Calculated properties

When siliceous ferrierite (O2Si) (Immm, #71) is calculated with r2SCAN, the net magnetic moment is 0.00 μB per atom.
When V2SiO4 (Fd-3m) is calculated with r2SCAN+U, the net magnetic moment is 0.00 μB per atom.
When BiHf2Ir3Sb2Ti (I-4m2, #119) is calculated with r2SCAN, the net magnetic moment is 0.00 μB per atom.
When ordered Hf2Ni2GaSb0.5As0.5 (I-42m, #121) is calculated with r2SCAN, the net magnetic moment is 0.00 μB per atom.
We ran r2SCAN on B2O4Sr (Aea2, #41) and found that its net magnetic moment is 0.00 μB per atom.
When IInPbSe (R3m, #160) is calculated with r2SCAN+rVV10, the net magnetic moment is 0.00 μB per atom.
We ran rVV10 on In2MoS2 (P63/mmc) and found that its net magnetic moment is 0.00 μB per atom.
When Be4C5W3 (P-6m2, #187) is calculated with r2SCAN, the net magnetic moment is 0.00 μB per atom.
We ran r2SCAN on AlGa2Ni3 (P2_12_12_1, #19) and found that its net magnetic moment is 0.00 μB per atom.
We ran r2SCAN on Sc3ZnB5 (P-3m1) and found that its net magnetic moment is 0.00 μB per atom.
We ran r2SCAN+rVV10 on Pt5Hf4SnS20 (C2/m) and found that its net magnetic moment is 0.00 μB per atom.
We ran r2SCAN on Ag2CdSe4Sn (Pc, #7) and found that its net magnetic moment is 0.00 μB per atom.
When ordered BaZr0.875Ti0.125O3 (Pm-3m, #221) is calculated with r2SCAN, the net magnetic moment is 0.00 μB per atom.
When Ga12K4P10Zn (I-43m, #217) is calculated with r2SCAN, the net magnetic moment is 0.00 μB per atom.
When majindeite (Mg2Mo3O8) is calculated with r2SCAN, the net magnetic moment is 0.00 μB per atom.
We ran r2SCAN on TaCu3Po4 (Fmm2) and found that its net magnetic moment is 0.00 μB per atom.